DFT results

r2SCAN+rVV10 predicts that Mo(CO)6 adsorbed on a full inhibitor layer of HCOOH (bound by HCOOH → CHO2* + ½ H2; 5.6 per nm²), less one molecule per cell, on clean TiN(100) (surface cell area 1.78 nm²) (remark: its electronic state is in doubt) has a shortest distance from the molecule's O to the surface's Ti of 2.24 angstrom, a z-position of the precursor Mo relative to the top heavy atom of the undisturbed layer of 2.6 angstrom and a q_Bader of the adsorbed molecule of -0.06 e.